bixbyite In2O3 (Ia-3), Mo on In's site, charge +1, spin 1, on the In site with 6 O at a mean 2.19 Å, about C2 symmetry, nucleus: In with 6 O at 2.11 to 2.24 Å, 3.85 Å from the atom with the most spin, mean of 2 alike | HSE06 (remark: rough, as it's sensitive to the k-mesh; the isotropic part lacks core polarization) | isotropic part of the ¹¹⁵In hyperfine interaction 10.5 MHz | ¹¹⁵In dipolar hyperfine coupling T (A∥ = A_iso + 2T) 0.39 MHz